DFT results

crystal, method, remark, result
a-Hf27.1Ba7.6Al5.2O41.5N18.7, r²SCAN+rVV10, a learned potential made the glass, density ρ 7.91 g/cm^3
a-Si23.5Ta10.1O54.4N11.9, a learned potential, -, density ρ 3.981 g/cm^3; atomic number density ρ0 68.009 atoms/nm³; average cation coordination number 4.303
"a-Hf–Si–Zr–O (15.3 at.% Hf, 12 at.% Si, 6 at.% Zr and 66.7 at.% O)", r²SCAN+rVV10, a learned potential made the glass, density ρ 6.059 g/cm^3; Young's modulus (Y) 104.788 GPa; average cation coordination number 5.410; average distance between bonded atoms 1.979 angstrom; formation energy -3.399 eV atom⁻¹
amorphous Nb40Hf30La20Ti10 oxide, r²SCAN+rVV10, a learned potential made the glass, density ρ 6.22 g/cm^3
"amorphous germanium-tellurium-selenium-sulfur (40 at.% Ge, 21 at.% Te, 18 at.% Se and 21 at.% S)", r²SCAN+rVV10, a learned potential made the glass, density ρ 4.49 g/cm^3
amorphous Si79Zr16Al5 oxynitride with 46% N, r²SCAN+rVV10, a learned potential made the glass, density ρ 3.220 g/cm^3; Young's modulus (Y) 156.142 GPa; average cation coordination number 4.289; average distance between bonded atoms 1.793 angstrom; formation energy -2.116 eV atom⁻¹
a-Ta-Ti-Ba-O (cation ratio Ta:Ti:Ba = 75:15:10), r²SCAN+rVV10, a learned potential made the glass, density ρ 6.95 g/cm^3
amorphous B61Al39 oxide, r²SCAN+rVV10, a learned potential made the glass, density ρ 2.362 g/cm^3; Young's modulus (Y) 60.815 GPa; average cation coordination number 3.671; average distance between bonded atoms 1.588 angstrom; formation energy -2.766 eV atom⁻¹
amorphous Hf50Y39Si11 oxynitride with 13% N, r²SCAN+rVV10, a learned potential made the glass, density ρ 7.22 g/cm^3
amorphous Si71B24P5 oxide, r²SCAN+rVV10, a learned potential made the glass; the cells have voids, density ρ 2.12 g/cm^3
amorphous Sb23Te77, r²SCAN+rVV10, a learned potential made the glass, density ρ 5.89 g/cm^3
"amorphous silicon-arsenic-selenium-sulfur (10 at.% Si, 46 at.% As, 22.4 at.% Se and 21.6 at.% S)", a learned potential, -, density ρ 3.503 g/cm^3; atomic number density ρ0 34.076 atoms/nm³; ⟨r⟩ 2.670
amorphous As16Sb10Te48.8Se25.2, a learned potential, -, density ρ 5.332 g/cm^3; atomic number density ρ0 30.189 atoms/nm³; ⟨r⟩ 2.484
amorphous Co9Zr alloy, r²SCAN, a learned potential made the glass, density ρ 8.60 g/cm^3
amorphous Al53Ti47 oxide, r²SCAN+rVV10, a learned potential made the glass, density ρ 3.53 g/cm^3
amorphous Si28Sb14Ge12Se46, r²SCAN+rVV10, a learned potential made the glass, density ρ 4.07 g/cm^3
"amorphous indium-arsenic-selenium-sulfur (17 at.% In, 21 at.% As, 56 at.% Se and 6 at.% S)", r²SCAN+rVV10, a learned potential made the glass, density ρ 4.829 g/cm^3; Young's modulus (Y) 22.579 GPa; ⟨CN⟩ 2.977; average distance between bonded atoms 2.562 angstrom; formation energy -0.257 eV atom⁻¹
a-La-Al-Ge-O (cation ratio La:Al:Ge = 40:38:22), r²SCAN+rVV10, a learned potential made the glass, density ρ 4.83 g/cm^3
a-Sn-W-Zn-O (cation ratio Sn:W:Zn = 69:16:15), r²SCAN+rVV10, a learned potential made the glass, density ρ 6.370 g/cm^3; Young's modulus (Y) 102.517 GPa; average cation coordination number 5.500; average distance between bonded atoms 2.019 angstrom; formation energy -1.803 eV atom⁻¹
a-Zr-Ta-Nb-Ti-O (cation ratio Zr:Ta:Nb:Ti = 55:31:7:7), r²SCAN+rVV10, a learned potential made the glass, density ρ 6.166 g/cm^3; Young's modulus (Y) 110.697 GPa; average cation coordination number 6.238; average distance between bonded atoms 2.065 angstrom; formation energy -3.358 eV atom⁻¹
a-Si-Y-B-O (cation ratio Si:Y:B = 56:31:13), r²SCAN+rVV10, a learned potential made the glass, density ρ 3.283 g/cm^3; Young's modulus (Y) 84.152 GPa; average cation coordination number 4.659; average distance between bonded atoms 1.907 angstrom; formation energy -3.199 eV atom⁻¹
a-B-Si-Zr-O (cation ratio B:Si:Zr = 61:28:11), r²SCAN+rVV10, a learned potential made the glass, density ρ 2.38 g/cm^3
amorphous Mg-doped SiO2 (15 cation % Mg), r²SCAN+rVV10, a learned potential made the glass, density ρ 2.30 g/cm^3
amorphous Al50Si24Zr14Hf12 oxynitride with 9% N, r²SCAN+rVV10, a learned potential made the glass, density ρ 4.143 g/cm^3; Young's modulus (Y) 120.857 GPa; average cation coordination number 4.723; average distance between bonded atoms 1.880 angstrom; formation energy -3.064 eV atom⁻¹
a-Nb-Si-Ti-O (cation ratio Nb:Si:Ti = 58:35:7), r²SCAN+rVV10, a learned potential made the glass, density ρ 3.48 g/cm^3
a-Ta-Ti-W-O (cation ratio Ta:Ti:W = 48:26:26), r²SCAN+rVV10, a learned potential made the glass, density ρ 6.23 g/cm^3
a-ZTO (Zn:Sn = 74:26), r²SCAN+rVV10, a learned potential made the glass, density ρ 6.03 g/cm^3
a-Si-Zr-B-O (cation ratio Si:Zr:B = 71:20:9), r²SCAN+rVV10, a learned potential made the glass, density ρ 2.736 g/cm^3; Young's modulus (Y) 60.254 GPa; average cation coordination number 4.167; average distance between bonded atoms 1.707 angstrom; formation energy -3.040 eV atom⁻¹
amorphous Ti62Pb38 oxide, r²SCAN+rVV10, a learned potential made the glass, density ρ 5.91 g/cm^3
amorphous tungsten-molybdenum alloy (68 at.% W and 32 at.% Mo), r²SCAN, a learned potential made the glass, density ρ 15.788 g/cm^3; ⟨CN⟩ 12.912; average distance between bonded atoms 2.889 angstrom; formation energy 0.403 eV atom⁻¹
amorphous La65Si35 oxide, a learned potential, -, density ρ 5.152 g/cm^3; atomic number density ρ0 65.370 atoms/nm³; average cation coordination number 6.098
"amorphous germanium-antimony-tellurium-selenium (47 at.% Ge, 17 at.% Sb, 15 at.% Te and 21 at.% Se)", r²SCAN+rVV10, a learned potential made the glass, density ρ 5.314 g/cm^3; Young's modulus (Y) 35.885 GPa; ⟨CN⟩ 3.160; average distance between bonded atoms 2.596 angstrom; formation energy 0.018 eV atom⁻¹